Within r2SCAN, hafnium diboride (P6/mmm, no. 191) (structure type AlB₂, tensile axis ∥ [0001], other σij = 0) is found to have a transverse strain (along [2-1-10], at 15% tensile strain) of -2.0 %, a transverse strain (along [2-1-10], at 17.5% tensile strain) of -2.2 %, a transverse strain (along [2-1-10], at 20% tensile strain) of -2.4 %, a transverse strain (along [2-1-10], at 22.5% tensile strain) of -2.6 %, a transverse strain (along [2-1-10], at 25% tensile strain) of -2.7 % and a transverse strain (along [2-1-10], at 27.5% tensile strain) of -2.8 %.
An O atom (bonded to 3 In; 2.53 Å from the defect) at an O vacancy holding one H (charge +1; as H on metal; the missing O was bonded to 3 In and 1 Ga; nearest metals In at 2.1 Å, Ga at 2.2 Å, In at 2.2 Å, In at 2.5 Å and In at 3.4 Å) in In-Ga-O in the amorphous phase (In:Ga at. ratio 3:1) was studied in LAK on r2SCAN geometries (remark: such values missed their lab check; a learned potential made the glass), where its quadrupole coupling C_Q of ¹⁷O equals 5.42 MHz.
Within RPBE on r2SCAN geometries, Os migration by the vacancy mechanism in Mo3Si (Pm-3n) (on Mo's site, paired with a vacancy of Mo) (remark: not checked against measurements) is found to have a solute-vacancy binding energy (positive if they attract) of 0.43 eV.
Interstitial In in zinc-blende ZnS (F-43m) (in the lowest form on its migration path) was studied in r2SCAN (remark: a rival form or path lies close; not checked against measurements), where its relaxation volume (charge +1, Fermi level at the valence band top) equals 32.9 Å³ and its relaxation volume (charge +1, Fermi level at the conduction band bottom) equals 42.2 Å³.
Within ωB97M-V/SMD//B3LYP-D4 with 12 explicit outer waters and a learned potential's vibrations, the aqueous conversion of [Ga(C4H13N3)(H2O)3]³⁺ (octahedral, singlet, ligand bound by 3 amine N) to [Ga(C4H14N3)(OH)(H2O)3]³⁺ (octahedral, singlet, ligand bound by 2 amine N, protonated at amine N) (balanced by liquid water; ligand, in any protonation state: diethylenetriamine) (remark: not checked against measurements; unsure by about 10 kJ/mol) is found to have a standard Gibbs energy change at 25 °C of 19.0 kJ/mol.
A C atom occupying an O lattice site paired with a Si atom occupying a Ga lattice site (C_{O}–Si_{Ga}) in β-gallia (C2/m, no. 12) (charge 0, spin 1/2, on the Ga site with 4 O at a mean 1.84 Å and the O site with 3 Ga at a mean 1.87 Å, about C1 symmetry, nucleus: Ga with 3 O at 1.86 to 1.91 Å and 1 C at 1.89 Å, 1.89 Å from the atom with the most spin) was studied in r2SCAN on HSE06 geometries, where its quadrupole coupling eQVzz/h of ⁶⁹Ga equals -41.8 MHz and its net spin on the atom (in its Voronoi cell) equals 0.007 electrons.
Within PBEsol on r2SCAN geometries, interstitial Zn in ZrSi2 (Cmcm) (remark: not checked against measurements) is found to have a solution energy (against bulk Zn) of 2.10 eV.
the gas-phase protolysis Si(OCH3)4 + HI → SiI(OCH3)3 + CH3OH was studied in transition-state theory with Eckart tunneling on ωB97M-V//ωB97X-D3(BJ) (remark: this method missed its lab check on rates), where its log10 of the reaction probability per collision (100 °C, high-pressure limit) equals -16.2, its log10 of the reaction probability per collision (200 °C, high-pressure limit) equals -13.7, its log10 of the reaction probability per collision (300 °C, high-pressure limit) equals -12.1 and its log10 of the reaction probability per collision (400 °C, high-pressure limit) equals -10.9.
Within DD-PBE0 on HSE06 geometries, a C atom occupying an Al lattice site paired with an Y atom occupying an Al lattice site (C_{Al}–Y_{Al}) in alpha-aluminium oxide (charge +2, spin 1/2, about C1 symmetry, nucleus: Al with 6 O at 1.82 to 2.00 Å, 1.82 Å from the atom with the most spin) (remark: the isotropic part lacks core polarization) is found to have an isotropic ²⁷Al hyperfine coupling a of -32.4 MHz and an axial ²⁷Al hyperfine coupling b (A∥ = a + 2b) of 1.64 MHz.
the gas-phase silylation reaction SnCl₄ + Si₂Cl₆ → Sn(SiCl₃)Cl₃ + SiCl₄ was studied in ωB97X-D3(BJ), where its Sn-Cl distance (reacting bond in the first reactant) equals 2.28 Å, its Sn-Cl Mayer bond order (reacting bond in the first reactant) equals 1.04, its Hirshfeld charge on the Sn in the first reactant equals 0.56 e, its Si-Si distance (reacting bond in the second reactant) equals 2.31 Å, its Si-Si Mayer bond order (reacting bond in the second reactant) equals 0.90 and its Hirshfeld charge on the Si at the reaction site in the second reactant equals 0.24 e.
Within rev-vdW-DF2, the band of the O-H stretch of weakly hydrogen-bonded OH bonded to Si (one mode per cell) at the reacting site after the step O-H* + (O)2Hf(C5H5)(NMe2)* → (O)3Hf(C5H5)* + HNMe2 (earlier: HfCp(NMe2)3 binds at O-H and loses NMe2 as HNMe2, then the grafted group loses NMe2 as HNMe2 to another O-H) on amorphous SiO₂ surface with 4.1 OH groups per nm² (lateral cell size 1.5 nm²) (remark: not checked against measurements; one small patch, and a learned potential made the glass; the product may have lower forms) is found to have an infrared intensity (per cell, field normal to the surface) of 6.1 km/mol.
a freestanding nanosheet of polar Pmn2_1-phase HfO₂ with (010) faces and 6 cation layers (H₂O adsorbed on both surfaces at 1 per 26 Å² each, indexed to lattice parameters 3.4, 5.1 and 3.8 Å) was studied in LDA on r2SCAN+rVV10 geometries (remark: not checked against measurements; sensitive to the arrangement of H), where its magnitude of the difference between its faces' vacuum levels equals 0.01 eV.
H₃O⁺-mediated Si–O bond hydrolysis in Si(OH)₃–OSi(OH)₃ (SiO₂ cluster model) in aqueous solution (extra explicit waters: 6, etchant: 1 M, mechanism: associative) was studied in r2SCAN-D4/SMD//B3LYP-D4 (remark: this method missed its lab check; the change with temperature is unreliable; a lower path may exist; probably too high, as the hydronium must stay beside the bond), where its log10 of the Eyring rate per bond in s⁻¹ (80 °C, 1 mol/L of etchant) equals 0.9 and its log10 of the Eyring rate per bond in s⁻¹ (160 °C, 1 mol/L of etchant) equals 1.2.
Within CCSD(T)//ωB97X-D3(BJ), the gas-phase proton-transfer reaction TaHI₄ + H₂ → TaH₂I₃ + HI (remark: the same calculation in ωB97M-V missed its lab check on activation energies; the saddle lies below the separated products; its basis overbinds saddles with such heavy atoms, so the barrier is probably too low) is found to have an activation enthalpy at 298 K (from separated reactants, singlet path) of 122.1 kJ/mol.
The ligand transfer F* + Al(C2H5)3 → C2H5* + AlF(C2H5)2, which hands C2H5 to a top La atom (originally bonded to 9 F) on LaF₃(0001) facet (lateral cell area of 1.33 nm²) was studied in RPBE//r2SCAN+rVV10 (remark: not checked against measurements), where its adsorption energy before reaction (negative if bound) equals 0.01 eV, its reaction energy (from the separated reactants to the separated products) equals 1.20 eV, its reaction energy (from the separated reactants to the adsorbed products, before desorption) equals 1.11 eV and its desorption energy of the gaseous product equals 0.08 eV.
Within r2SCAN molecular dynamics, one impact of a neutral 25 eV N atom on rearranged form of bare β-Si3N4(0001) (incident along the normal, aimed at a point 0.1 Å from the highest Si atom, on a line that passes 0.10 Å from Si 0.6 Å below the top and 1.66 Å from N at the top, slab at 0 K, depths below the host's highest atom, negative above it) (remark: one trajectory, not a mean) is found to have a kinetic energy of the slab (at 0.5 fs) of 0.00 eV, a kinetic energy of the slab (at 3.9 fs) of 0.00 eV, a kinetic energy of the slab (at 7.3 fs) of 0.00 eV, a kinetic energy of the slab (at 10.7 fs) of 0.04 eV, a kinetic energy of the slab (at 14.2 fs) of 3.84 eV and a kinetic energy of the slab (at 17.6 fs) of 17.09 eV.
Si–Ge bond oxidation by peracetic acid in water (Si(OH)₃–Ge(GeH₃)₃ cluster model of SiGe) (3 additional explicit water molecules, 1 M etchant, stepwise oxidation) was studied in LC-ωPBE-D3(BJ)/SMD//B3LYP-D4 (remark: this method missed its lab check; the change with temperature is unreliable; ωB97M-V's barriers for Ge and SiGe are far above those from measured etch rates), where its log10 of the Eyring rate per bond in s⁻¹ (80 °C, 1 mol/L of etchant) equals -1.5.
NiAl (CsCl prototype), Σ5 (310)[001] symmetric tilt GB, Mo on Ni site (Γ = 1/0.78 atoms/nm²) was studied in r2SCAN (remark: not checked against measurements; the host has moments that may be an artifact), where its free-surface segregation energy from a substitutional site in bulk NiAl (negative if bound) (solute at its most stable site on either fracture surface) equals -0.68 eV.
a lone Cr ad-atom directly on GaN(101̄0), with no layer in between was studied in r2SCAN+rVV10 (remark: this method missed its lab check on metal adatoms; a lower site may have been missed; one such structure, met by chance), where its adsorption energy from the free atom, once it has entered or rearranged the surface equals -2.850 eV.
Cl on C's site next to a vacancy of Si in 4H-SiC (P63mc) (on the hexagonal site of C and the quasi-cubic site of Si, net spin 2 μB at charge +1 and 1 μB at charge 0) was studied in r2SCAN (remark: the spin is unsure; such energies were too low in their lab check), where its vertical emission energy if radiative (electron capture at charge +1) equals 1.19 eV, its vertical photoionization energy (electron release from charge 0) equals 1.74 eV, its vertical emission energy if radiative (hole capture at charge 0) equals 0.86 eV and its vertical photoionization energy (hole release from charge +1) equals 1.42 eV.
Within HSE06-D3(BJ)//r2SCAN+rVV10, the reaction O-H* + (O)2Ti(NMe2)2* → (O)3Ti(NMe2)* + HNMe2 (later ligand exchange; following O-H* + Ti(NMe2)4 → O-Ti(NMe2)3* + HNMe2 and then O-H* + O-Ti(NMe2)3* → (O)2Ti(NMe2)2* + HNMe2; the grafted Ti is bonded to two O of the surface) on anatase TiO₂(001) with a terminal hydroxyl coverage of 4.7 OH/nm² (1.28 nm² slab cell) (remark: r2SCAN+rVV10 missed its lab check on barriers; a lower path may exist; other bonds change too; the proton has already passed before the step; the starting fragment isn't quite the equation's) is found to have a reverse barrier (from the adsorbed products) of 1.43 eV and an overall barrier (largest rise from any state to a later one, desorption included) of 1.46 eV.
A C atom (bonded to 2 C and Si) of intact adsorbed SiPh(OMe)3 on adsorbate-free Cu(111) (surface coverage 0.67 nm⁻²) was studied in r2SCAN on r2SCAN+rVV10 geometries, where its Bader charge of C (ground state) equals -0.71 e, its Bader charge of C (with the core hole, counting its charge) equals -1.58 e and its adsorbate's gain of Bader electrons with the core hole (which overstates the charge transfer) equals 0.79.
the reaction chd* → cyclo[CH2CHCHCHCHCH]* + H* on Ru(0001) precovered with 1.3 PhEt per nm² (1.59 nm² cell, PhEt: ethylbenzene, chd: 1,3-cyclohexadiene) was studied in harmonic transition-state theory on rev-vdW-DF2 (remark: this method missed its lab check on clean surfaces' barriers; any barrier to entering the layer is left out; may be too fast, as any rise to the separated fragments isn't counted), where its log10 of the reaction probability per collision from the gas (300 °C, if the layer doesn't block it) equals 0.0.
gaseous Ir(thd)(CO) (name: carbonyl(2,2,6,6-tetramethyl-3,5-heptanedionato)iridium) was studied in binary-encounter-Bethe (BEB) theory on G0W0 levels//ωB97X-D3(BJ) (remark: not checked against measurements), where its total electron-impact ionization cross section at 50 eV equals 41.2 Å², its total electron-impact ionization cross section at 70 eV equals 43.7 Å², its total electron-impact ionization cross section at 100 eV equals 42.8 Å², its total electron-impact ionization cross section at 200 eV equals 34.3 Å², its total electron-impact ionization cross section at 500 eV equals 20.3 Å² and its total electron-impact ionization cross section at 1000 eV equals 12.4 Å².
the reaction Ni(CH3N(CH3)CH2CHN(CH3)CH3)* → Ni* + CH3N(CH3)CH2CHN(CH3)CH3* on Ni(111) was studied in optB88-vdW//rev-vdW-DF2 (remark: this method puts whole depositions too far uphill), where its reaction energy (each species adsorbed separately) equals 0.29 eV.
Within LAK with a full core hole on r2SCAN geometries, an O atom (neighbours Ga at 1.93 Å (which has 5 O), Ga at 1.99 Å (5 O), Ga at 2.03 Å (4 O), In at 2.28 Å (5 O); 2.35 Å from the defect) at an O vacancy (charge 0; the missing O was bonded to 1 In and 2 Ga; nearest metals Ga at 1.6 Å, Ga at 1.8 Å, In at 2.5 Å, Ga at 3.0 Å and Zn at 3.2 Å) in amorphous mixed oxide of indium, gallium and zinc in the atomic proportions 1:3:2 (broadening of 1 eV, energy axis shifted so the ZnO peak matches experiment) (remark: not checked against measurements; a learned potential made the glass) is found to have a peak cross-section of the O K-edge absorption (1st of 2 peaks) of 1.10 Mb and a peak cross-section of the O K-edge absorption (2nd of 2 peaks) of 0.69 Mb.
*SiH₂Br → *SiHBr + *H on Mo₅Si₃(110) (Si-terminated) was studied in harmonic transition-state theory on RPBE//rev-vdW-DF2, where its log10 of the forward rate constant in s⁻¹ (200 °C) equals 5.3, its log10 of the forward rate constant in s⁻¹ (300 °C) equals 6.8, its log10 of the forward rate constant in s⁻¹ (400 °C) equals 7.7 and its log10 of the backward rate constant in s⁻¹ (300 °C, per site at unit coverages) equals 5.8.
Within optB86b-vdW on r2SCAN geometries, V on Ta's site in TaSi2 (P6222) (remark: not checked against measurements) is found to have a solution energy (against bulk V and bulk Ta) of 0.20 eV.
Within harmonic transition-state theory on RPBE//rev-vdW-DF2, the reaction HCl* → Cl* + H* on Si-terminated IrSi(011) (axes b < a < c) precovered with 8.9 Cl per nm² (1.57 nm² cell) is found to have a log10 of the forward rate constant in s⁻¹ (200 °C) of 2.3, a log10 of the forward rate constant in s⁻¹ (300 °C) of 3.8, a log10 of the forward rate constant in s⁻¹ (400 °C) of 4.8 and a log10 of the backward rate constant in s⁻¹ (300 °C, per site at unit coverages) of 6.3.
the gas-phase dissociative electron attachment e⁻ + SbCl2(NEtMe) → SbCl(NEtMe) + Cl⁻ was studied in PBE0-D3(BJ)//ωB97X-D3(BJ) (remark: not checked against measurements), where its thermochemical threshold energy at 0 K equals -0.03 eV.
Within r2SCAN+rVV10, the reaction Ti(NMe2)4 → Ti(NMe2)3* + NMe2* (dissociative adsorption) on adsorbate-free Ge(100) reconstructed p(2×2) with buckled dimers (1.28 nm² slab cell) (remark: this method missed its lab check on barriers; a higher saddle may lie on the way; the saddle covers only a later part of the step; the saddle covers only part of the step) is found to have a reverse barrier of 0.45 eV.
gaseous BMe2(Me-amd) (name: (N,N'-dimethylacetamidinato)dimethylborane) was studied in ωB97M-V//ωB97X-D3(BJ) (remark: not checked against measurements), where its vertical ionization energy equals 8.03 eV and its adiabatic ionization energy equals 7.67 eV.